According to r2SCAN+rVV10//rev-vdW-DF2, cyclo[CCH(O)CH2CH2CCHCH2CH2]* → cyclo[CCH(O)CH2CH2CCHCH2CH]* + H* on Rh(111) (remark: not checked against measurements; the slab's lower magnetic state isn't used) has a reaction energy at infinite separation of the adsorbed species of -0.43 eV.